Simulation summary

Formula	Case	Theory	Remark	Lutetium dissolution energy (bixbyite Lu2O3 in, monoclinic ZrO2 out) [eV per Lu]
slab model of the tetragonal ZrO2 (101) surface (P42/nmc, free-standing, 6 cation layers)	hkl for a 3.6 × 3.6 × 5.2 Å cell, bare, 2 × (Zr → Lu) and 1 V_O per 45 Å² cell, dopants mid-slab	one-shot HSE06 on r²SCAN+rVV10 orbitals and geometries	not checked against measurements; the doped film is only metastable	-0.064